First-principles data

Task: estimate the r2SCAN on r2SCAN+rVV10 geometries result for a surface O atom (bonded to 3 Hf, and to Ta of the adsorbate; 1.2 Å below the adsorbate-free surface's top heavy atom) beside intact adsorbed TaF5 on monoclinic HfO<sub>2</sub>(-111) hydroxylated to 2.3 bridged and 2.3 terminal OH groups/nm² (adsorption density 0.76 nm⁻²) (remark: partly dissociated, with a bond stretched by over 18%; a bond of the surface opens).
Answer: Bader charge of O (ground state) -1.31 e and Bader charge of O (with the core hole, counting its charge) -0.81 e

Task: estimate the r2SCAN on r2SCAN+rVV10 geometries result for an O atom (in C2H3O2; bonded to C, and to Si of the surface; one of 2 alike) of reacted acetic acid (split into C2H3O2 (on Si) and H (on N)) on bare β-Si<sub>3</sub>N<sub>4</sub> (10-10) surface (adsorption density 0.76 nm⁻²) (remark: other products may be lower; less sure, as electrons probably drifted into a level that the hole pulls down).
Answer: Bader charge of O (with the core hole, counting its charge) -0.79 e and adsorbate's gain of Bader electrons with the core hole (which overstates the charge transfer) 0.24

Q: What does r2SCAN give for a Nb–Y defect pair (Nb<sub>Zr</sub>–Y<sub>Zr</sub>) in monoclinic ZrO<sub>2</sub> (space group P2<sub>1</sub>/c) (q = 0)?
A: The Bader charge of O (one atom 0.6 Å from the defect's centre) is -1.22 e, the Bader charge of O (mean over 2 atoms 2.4 Å from the defect's centre) is -1.31 e, the Bader charge of O (one atom 2.5 Å from the defect's centre) is -1.31 e, the Bader charge of Zr (one atom 2.8 Å from the defect's centre) is 2.66 e, the Bader charge of O (one atom 2.8 Å from the defect's centre) is -1.23 e and the Bader charge of O (one atom 2.9 Å from the defect's centre) is -1.34 e.

Task: estimate the r2SCAN on r2SCAN+rVV10 geometries result for an O atom (in a molecule with no bond to the surface; bonded to C and Si; accepting an H bond from O; one of 3 alike) of intact adsorbed SiMe(OMe)3 on α-cristobalite SiO2(101) with 4.9 single silanols per nm² (coverage 0.61 per nm²).
Answer: Bader charge of O (ground state) -1.39 e, Bader charge of O (with the core hole, counting its charge) -0.79 e, adsorbate's gain of Bader electrons with the core hole (which overstates the charge transfer) 0.08 and range of the initial-state O 1s shifts over the like atoms (highest less lowest) 0.22 eV